{"formula": "Ce1 O8 Zr3", "sg": "No. 221", "xc": "GGA-PBE", "remark": "doubtful: it includes the strain energy of another functional's geometry", "energy of mixing from CeO2 and ZrO2 in the Fm-3m structure [meV/atom]": 34.05}